Calculated properties

formula  case  functional  remark  result
gas-phase ion-pair formation e⁻ + TaCl4(dmp) → TaCl4⁻ + dmp⁺ (rearranged) + e⁻  dmp: 3-dimethylaminopropyl  r2SCAN-D4//ωB97X-D3(BJ)  not checked against measurements; a ground state's spin is unsure  Eth (thermochemical, 0 K) 6.45 eV
SiOCH model surface of methylated a-SiO₂ (2.8 Si-CH₃/nm², 1.4 OH/nm²)  reaction Ru(chd)(CO)3 → Ru(chd)(CO)2* + CO (Ru(chd)(CO)3 = tricarbonyl(1,3-cyclohexadiene)ruthenium) at a full inhibitor layer of acetic acid (bound by AcOH + OH* → C2H3O2* + H2O; 0.7 per nm²), 1.45 nm² supercell  r2SCAN+rVV10  an unconfirmed saddle; one patch of a glass that a learned potential made; the slab may have a lower form  Bader net atomic charge of the reacting O at the saddle point -1.68 e; Bader net atomic charge of the reacting Ru at the saddle point 0.82 e; Bader net atomic charge of the reacting C at the saddle point 1.12 e